First-principles data

Task: estimate the PBE+D3(BJ) result for Sb incorporated on the Se sublattice (SbSe) (site 1 of 3) in HfSnSSe3 (P3m1) (on 1 of 12 sublattice sites).
Answer: lattice parameter along the a axis 3.737 Å, lattice parameter c 11.88 Å, average distance from the impurity site to the 3 nearest atoms 2.937 Å and atomic volume change ΔΩ/Ω0 -0.847 %

Task: estimate the GGA-PBEsol result for Sn incorporated on the Ga sublattice (SnGa) (4-fold site) in monoclinic gallium oxide (with 12.5% tin) (remark: doubtful).
Answer: net magnetic moment of the simulation cell (spin only) 0.138 μB and largest local spin magnetic moment μ_spin 0.033 μB

Q: What does PET-MAD-S 1.6 (machine-learned potential) give for neutral antisite Sn on the Ge sublattice (SnGe) (next to 2 Si and 2 Sn) in ordered Sn0.125Si0.375Ge0.5 (Pmm2) (32-atom supercell, referenced to the pure elements)?
A: The E_f is 0.53 eV.

Task: estimate the PBE+D3(BJ) result for a 2D sheet of NiSePS2 (C2) (thickness of 2 layers).
Answer: average distance from each atom to its closest neighbor 2.155 Å, out-of-plane distance between the outermost atoms 9.556 Å and average spacing between neighboring layers 6.275 Å